Computed values

Calculations on the Sr5As3H(10-11) surface in P6_3/mcm, hexagonal (terminated by a half layer of Sr2H, with As beneath) with r2SCAN+rVV10 yield a computed surface band gap of 0.59 eV.
Calculations on interstitial S in 15R-ZnS in R3m (in the growth that favours it most) with r2SCAN with HSE06 band edges yield a formation energy with the Fermi level at midgap of 2.30 eV.
With r2SCAN+rVV10, we obtain for the anti-Th3P4-type La4Sb3(100) surface (Sb-terminated, with 2 La beneath and, on the other side, terminated by 2 La, with 2 Sb beneath) a mean surface excess energy per unit area of 1.03 J/m^2 and a mean direction-averaged surface stress (tensile positive) of 0.3 N/m.
Calculations on Pt migration by the interstitial mechanism in BN (zinc-blende, charge 0) with r2SCAN (remark: this method missed its lab check) yield a migration energy barrier for 3D percolation of 4.33 eV.
With r2SCAN with HSE06 band edges, we obtain for a native vanadium interstitial in V2O3(SeO4)2 in C2/c, monoclinic a number of unpaired electrons (q = +3) of 0.00, a number of unpaired electrons (q = +1) of 0.00, a number of unpaired electrons (q = 0) of 1 and a number of unpaired electrons (q = -1) of 2.
With RPA+ on HSE06's orbitals, we obtain for Fe_i migration in bixbyite Sc2O3 (triply positive, unpaired electrons: 5) (remark: this method missed its lab check) a migration energy barrier for 3D percolation of 1.74 eV.
With r2SCAN, we obtain for the NiSi3P3(001) surface in P2_1, monoclinic (P-terminated, with SiP beneath) a work function φ of 5.02 eV.
Calculations on a chemically disordered alloy of Be0.25Zn0.75SiN2 in Pna2_1, orthorhombic with HSE06 yield a computed energy gap of 5.39 eV.
Calculations on Zr2SeS3 in C2/m with r2SCAN+rVV10 yield an exfoliation energy (E_exf) of 15.6 meV/Å², an energy cost per atom of exfoliating a layer of 62 meV per atom, an exfoliation energy relative to a lower-energy bulk stacking of 17.7 meV/Å² and an ionization potential (IP) of the isolated layer of 6.44 eV.
Calculations on a V_Y center in YP5 in P2_1/m, monoclinic with HSE06 yield a (0/+) charge transition level above the VBM of 0.11 eV and a (0/+) charge transition level below the CBM of 0.60 eV.
Calculations on the Mg_Hf–S_O pair in baddeleyite-type HfO2 with HSE06 yield a metastable (-/0) charge transition level above the VBM of 3.11 eV, a metastable (-/0) charge transition level below the CBM of 2.57 eV, a metastable (2-/-) charge transition level above the VBM of 2.08 eV and a metastable (2-/-) charge transition level below the CBM of 3.61 eV.
Calculations on the (10-11) surface of Nb7S8 in P3m1 (ending in S over S and Nb3S) with r2SCAN yield a work function φ of 3.92 eV.
Calculations on dilute-limit As incorporation in ThRu2Si2 in I4/mmm, tetragonal with r2SCAN (remark: it replaces Si; with a chemical potential of -1.94 eV for the replaced atom) yield a solution enthalpy referenced to the pure solute element of -1.74 eV.
Calculations on the (1-13) surface of La4Cu6MnS10 in P-1 (ending in half a plane of S over half a plane of S and La, from the bulk band edges) with HSE06 yield an ionisation energy of 5.64 eV.
Calculations on the Sr2BN2I(001) surface in P2_1/m, monoclinic (N-terminated, with B beneath, from the bulk band edges) with HSE06 yield an ionisation energy of 5.09 eV.
Calculations on the BaCuSi(100) surface in P2_13, cubic (Si-terminated, with Ba beneath) with r2SCAN yield a surface relaxation Δz of the outer Si atoms (relative to the slab center, outward positive) of -0.15 Å.
Calculations on the (11-1) surface of ZrNF in P21/c (ending in F over N, from the bulk band edges) with HSE06 yield an ionisation energy of 6.06 eV.
With r2SCAN+rVV10, we obtain for the (111) surface of vacancy-ordered double perovskite Rb2PdCl6 in Fm-3m (ending in RbCl3 over Pd) a mean tensile surface stress (τ11 + τ22)/2 of 0.1 N/m.
With DD-RSH-CAM, we obtain for a F_O center in Sn2O(SO4) in P-42_1c, tetragonal (Wyck. 8e, frac. coords [0.15, 0.32, 0.44]) a (-/+) charge transition level above the VBM of 2.88 eV and a (-/+) charge transition level below the CBM of 2.94 eV.
Calculations on Nb vacancy in Sr2NbN3 in C2/c (in the growth that favours it most) with r2SCAN with HSE06 band edges yield a ΔEf(q = +3) with the Fermi energy at the VBM of -0.20 eV, a ΔEf(q = +2) with the Fermi energy at the VBM of 1.03 eV, a ΔEf(q = +1) with the Fermi energy at the VBM of 1.71 eV, a ΔEf(q = 0) with the Fermi energy at the VBM of 3.37 eV, a ΔEf(q = -1) with the Fermi energy at the VBM of 5.77 eV and a ΔEf(q = -2) with the Fermi energy at the VBM of 8.32 eV.
Calculations on a P_Ga center in chalcopyrite InGaP2 with HSE06 (remark: further charges may be stable) yield a (0/2+) charge transition level above the VBM of 1.16 eV and a (0/2+) charge transition level below the CBM of 0.81 eV.
With r2SCAN+rVV10, we obtain for the (101) surface of Ga2GeTe in I-42d (ending in half a plane of Ga over Te, from the bulk band edges) an ionisation energy of 4.72 eV.
Calculations on the As_Si–B_Si pair in zinc-blende SiGe in F-43m, cubic (alloy with ordered site occupancy) with HSE06 (remark: As_Si–B_Si(0) can rearrange into a lower defect; B_Si(-1) can rearrange into a lower defect) yield a binding energy of the complex (isolated defects minus complex) for As_Si⁺ + B_Si⁻ ⇌ (As_Si-B_Si)⁰ of 0.33 eV.
With r2SCAN, we obtain for the Cs2RbBiF6(100) surface in Fm-3m, cubic (RbBiF4-terminated, with F beneath, from the bulk band edges) an ionisation energy of 4.39 eV.